Simulation summary

According to GGA-PBEsol, WMoAl₁₀ (space group P312) has a density of states within about 0.4 eV of the Fermi level of 0.195 states/eV per atom.
According to GGA-PBE, Ti₂CO (space group R3̄m) has a density of states within about 0.4 eV of the Fermi level of 0.393 states/eV per atom.
At the GGA-PBEsol level, a P_S center (next to 1 Cu and 3 Zn) in CuZnS₂ (space group P3m1) (5.56% P doping, +2% biaxial strain in the (0001) plane) shows a density of states within about 0.4 eV of the Fermi level of 0.555 states/eV per atom.
According to r²SCAN, Sb substituting for Si in WSiC2 (space group R3m) (1 in 7) has a density of states within about 0.4 eV of the Fermi level of 0.410 states/eV per atom.